{"compound": "(2×1) Si(100) with one hydrogen atom chemisorbed on each atom of the surface dimers", "system": "etch step (*Si)2(*SiH)Si• + CH2F2(g) → (*Si)2(*SiH)SiF + CH2F(g) (the dangling bond taking F from CH2F2), 1.18 nm² slab model", "method": "r2SCAN+rVV10", "Si-F distance at the transition state (a bond that the reaction forms) [Å]": 2.01, "fluorine–carbon separation in the transition state for the bond that breaks [Å]": 1.69, "TS imaginary frequency (lower bound) [cm^-1]": 720}